DFT results

isolated neutral Ne–Sb atom pair, lowest electronic state found, positive if the Sb end is positive; scalar-relativistic r2SCAN; dipole moment function μ(R) at R = 1.8 Å -2.30 D; dipole moment function μ(R) at R = 2 Å -2.06 D; dipole moment function μ(R) at R = 2.2 Å -1.57 D; dipole moment function μ(R) at R = 2.4 Å -1.12 D; dipole moment function μ(R) at R = 2.6 Å -0.78 D; dipole moment function μ(R) at R = 2.8 Å -0.52 D
gaseous AlMe2Cl(thf), thf: tetrahydrofuran; PBE0-D3(BJ); dipole moment 5.86 D; HOMO energy level -7.06 eV; calculated ΔE_HOMO-LUMO 6.58 eV; E_ZPE 505.8 kJ mol⁻¹; S° at T = 298 K 469 J/(mol K); harmonic vibrational frequency of the most intense IR band 727 cm^-1
isolated neutral O–V atom pair, lowest electronic state found, positive if the V end is positive; scalar-relativistic r2SCAN; dipole moment function μ(R) at R = 0.125 Å -1.56 D; dipole moment function μ(R) at R = 0.15 Å -1.84 D; dipole moment function μ(R) at R = 0.2 Å -1.81 D; dipole moment function μ(R) at R = 0.25 Å -0.46 D; dipole moment function μ(R) at R = 0.3 Å 0.36 D; dipole moment function μ(R) at R = 0.35 Å 0.48 D
gaseous RhCl(CO), name: carbonylchlororhodium; ωB97M-V without VV10//ωB97X-D3(BJ) (remark: a ground state's spin is unsure); dipole moment 4.21 D
gaseous HfCl3(OPh), name: trichloro(phenoxo)hafnium; ωB97M-V without VV10//ωB97X-D3(BJ); dipole moment 2.58 D
gaseous SiI3, name: triiodosilyl radical; ωB97M-V without VV10//ωB97X-D3(BJ); dipole moment 0.23 D
gaseous MnBr, name: manganese monobromide; ωB97M-V without VV10//ωB97X-D3(BJ); dipole moment 2.95 D
gaseous GaC10H21N2, the monomer of Ga2(tBu-dad)2H2, from the crystal with space group P21/c, 2 formula units per primitive cell, an ordered model of a disordered crystal; rev-vdW-DF2; dipole moment 0.26 D
gaseous AlF3(OMe2); PBE0-D3(BJ); dipole moment 6.19 D; HOMO energy level -9.91 eV; calculated ΔE_HOMO-LUMO 9.35 eV; E_ZPE 238.0 kJ mol⁻¹; S° at T = 298 K 397 J/(mol K); harmonic vibrational frequency of the most intense IR band 873 cm^-1
gaseous Hf(OMe)4(NMe3); PBE0-D3(BJ); dipole moment 1.25 D; HOMO energy level -7.15 eV; calculated ΔE_HOMO-LUMO 6.89 eV; E_ZPE 756.6 kJ mol⁻¹; S° at T = 298 K 650 J/(mol K); harmonic vibrational frequency of the most intense IR band 1193 cm^-1
isolated neutral S–In atom pair, lowest electronic state found, positive if the In end is positive; scalar-relativistic r2SCAN (remark: the basis may hold a barely bound electron too tightly); dipole moment function μ(R) at R = 0.45 Å -2.22 D
gaseous YCp2Me; PBE0-D3(BJ); dipole moment 1.77 D; HOMO energy level -6.01 eV; calculated ΔE_HOMO-LUMO 4.66 eV; E_ZPE 526.5 kJ mol⁻¹; S° at T = 298 K 478 J/(mol K); harmonic vibrational frequency of the most intense IR band 795 cm^-1